Computed values

Crystal	Functional	Remark	Result
amorphous As0.41S0.37Se0.22	r2SCAN+rVV10	a learned potential made the glass	material density 3.641 g/cm3; Young's modulus 14.9 GPa; average coordination number 2.41; average bond length d_avg 2.338 Å; formation energy -0.0551 eV/atom
amorphous Se0.62As0.24Sb0.14	a learned potential	-	mass density ρ_m 4.602 g/cm3; number of atoms per unit volume 32.99 atoms/nm³; average coordination number 2.471
amorphous Sn0.51Ga0.27Si0.12Zn0.1O1.77	r2SCAN+rVV10	a learned potential made the glass	material density 5.696 g/cm3; Young's modulus 122 GPa; avg. CN of cations 5.18; average bond length d_avg 1.983 Å; formation energy -1.94 eV/atom
amorphous hafnium aluminum silicon oxynitride (Al/(Hf+Al+Si) = 0.32, Si/(Hf+Al+Si) = 0.22, N/(N+O) = 0.23)	r2SCAN+rVV10	a learned potential made the glass	material density 6.407 g/cm3; Young's modulus 150 GPa; avg. CN of cations 5.08; average bond length d_avg 1.965 Å; formation energy -2.89 eV/atom
amorphous Fe0.76B0.16Si0.08	DFT-r2SCAN	a learned potential made the glass	material density 7.134 g/cm3; average coordination number 12.2; average bond length d_avg 2.491 Å; formation energy -0.0236 eV/atom
amorphous B67Si33 oxynitride with 26% N	r2SCAN+rVV10	a learned potential made the glass	material density 2.115 g/cm3; Young's modulus 66.8 GPa; avg. CN of cations 3.31; average bond length d_avg 1.502 Å; formation energy -2.16 eV/atom
amorphous aluminum silicon oxynitride (Si/(Al+Si) = 0.39, N/(N+O) = 0.14)	r2SCAN+rVV10	a learned potential made the glass	material density 2.866 g/cm3; Young's modulus 131 GPa; avg. CN of cations 4.22; average bond length d_avg 1.752 Å; formation energy -2.79 eV/atom
amorphous Bi0.53Zr0.38Nb0.09O1.78	r2SCAN+rVV10	a learned potential made the glass	material density 7.076 g/cm3; Young's modulus 70.1 GPa; avg. CN of cations 5.69; average bond length d_avg 2.201 Å; formation energy -2.44 eV/atom